Calculated properties

Within GGA-PBEsol, theta-tantalum nitride (remark: without LO-TO splitting) is found to have a maximum zone-center phonon frequency (no LO-TO splitting) of 554 1/cm.